At the r2SCAN level, antipolar orthorhombic (Pbca) Hf0.5Zr0.5O2 with Sc on 6.25% of the cation sites and compensating vacancies on 1.56% of the O sites (clamped to the polar phase's (001) plane at 0% biaxial strain, in its own lowest orientation, one quasi-random Hf15Zr15Sc2O63 cell) (remark: not checked against measurements) shows an energy above the polar Pca2_1 film of -8.4 meV per formula unit. At the PBEsol level, Hf<sub>0.5</sub>Zr<sub>0.5</sub>O<sub>2</sub> in the tetragonal P42/nmc phase with 6.25% germanium substitution on the cation sublattice (+2% biaxial strain relative to the polar phase's (111) plane, lowest-energy orientation for this phase, one Hf<sub>15</sub>Zr<sub>15</sub>Ge<sub>2</sub>O<sub>64</sub> SQS cell) (remark: the same calculation in r2SCAN+rVV10 missed its lab check; the tetragonal cell is distorted, and is tetragonal only on average) shows an energy above the polar Pca2_1 film of -6.1 meV per formula unit. At the LDA level, barium-doped HfO<sub>2</sub>, monoclinic P21/c polymorph, 3.12% cation-site substitution, 1.56% of O sites vacant as compensation (-3% biaxial strain relative to the polar phase's (001) plane, lowest-energy orientation for this phase, one Hf<sub>31</sub>BaO<sub>63</sub> SQS cell) (remark: not checked against measurements) shows an energy above the polar Pca2_1 film of -24.0 meV per formula unit. At the HSE06 on r²SCAN+rVV10 geometries level, Hf<sub>0.5</sub>Zr<sub>0.5</sub>O<sub>2</sub> with the antipolar Pbca structure (-2% biaxial strain relative to the polar phase's (111) plane, lowest-energy orientation for this phase, one Hf<sub>16</sub>Zr<sub>16</sub>O<sub>64</sub> SQS cell) (remark: not checked against measurements) shows an energy above the polar Pca2_1 film of -17.8 meV per formula unit. At the r2SCAN level, HfO<sub>2</sub> in space group Pca2₁ (No. 29) (polar-phase (111) in-plane lattice, ε<sub>∥</sub> = 0%, this phase in its lowest-energy epitaxial orientation) (remark: not checked against measurements) shows an energy above the polar Pca2_1 film of 0.0 meV per formula unit. According to PBEsol, the polar Pca2₁ phase of ZrO<sub>2</sub> with 6.25 cat.% Ce (-2% biaxial strain relative to the polar phase's (001) plane, lowest-energy orientation for this phase, one Zr<sub>30</sub>Ce<sub>2</sub>O<sub>64</sub> SQS cell) (remark: not checked against measurements) has an energy above the polar Pca2_1 film of -22.7 meV per formula unit. According to LDA, antipolar orthorhombic (Pbca) Hf0.5Zr0.5O2 with Y on 6.25% of the cation sites and compensating vacancies on 1.56% of the O sites (clamped to the polar phase's (001) plane at +3% biaxial strain, in its own lowest orientation, one quasi-random Hf15Zr15Y2O63 cell) (remark: not checked against measurements) has an energy above the polar Pca2_1 film of -31.3 meV per formula unit. According to LDA, tetragonal (P42/nmc) Hf0.5Zr0.5O2 with Mg on 3.12% of the cation sites and compensating vacancies on 1.56% of the O sites (clamped to the polar phase's (111) plane at +1% biaxial strain, in its own lowest orientation, one quasi-random Zr16Hf15MgO63 cell) (remark: the same calculation in r2SCAN+rVV10 missed its lab check; the tetragonal cell is distorted, and is tetragonal only on average) has an energy above the polar Pca2_1 film of 20.0 meV per formula unit. At the HSE06 on r²SCAN+rVV10 geometries level, tetragonal P42/nmc Hf<sub>0.5</sub>Zr<sub>0.5</sub>O<sub>2</sub> with Al substituting 6.25% of the cation sites and charge-compensating vacancies on 1.56% of the O sites (-2% biaxial strain relative to the polar phase's (001) plane, lowest-energy orientation for this phase, one Hf<sub>15</sub>Zr<sub>15</sub>Al<sub>2</sub>O<sub>63</sub> SQS cell) (remark: the same calculation in r2SCAN+rVV10 missed its lab check) shows an energy above the polar Pca2_1 film of 11.1 meV per formula unit. According to LDA, monoclinic ZrO<sub>2</sub>, space group P21/c, with Ti substituted on 6.25% of the cation sublattice (+3% biaxial strain relative to the polar phase's (001) plane, lowest-energy orientation for this phase, one Zr<sub>30</sub>Ti<sub>2</sub>O<sub>64</sub> SQS cell) (remark: not checked against measurements) has an energy above the polar Pca2_1 film of -102.4 meV per formula unit. According to LDA, tetragonal P42/nmc Hf<sub>0.5</sub>Zr<sub>0.5</sub>O<sub>2</sub> with Gd substituting 6.25% of the cation sites and charge-compensating vacancies on 1.56% of the O sites (0% biaxial strain relative to the polar phase's (111) plane, lowest-energy orientation for this phase, one Hf<sub>15</sub>Zr<sub>15</sub>Gd<sub>2</sub>O<sub>63</sub> SQS cell) (remark: the same calculation in r2SCAN+rVV10 missed its lab check; the tetragonal cell is distorted, and is tetragonal only on average) has an energy above the polar Pca2_1 film of 3.9 meV per formula unit. At the PBEsol level, Ba-doped antipolar orthorhombic Pbca ZrO<sub>2</sub> with 3.12% Ba on the cation sites and 1.56% charge-compensating O vacancies on the O sites (+3% biaxial strain relative to the polar phase's (001) plane, lowest-energy orientation for this phase, one Zr<sub>31</sub>BaO<sub>63</sub> SQS cell) (remark: not checked against measurements) shows an energy above the polar Pca2_1 film of -30.3 meV per formula unit.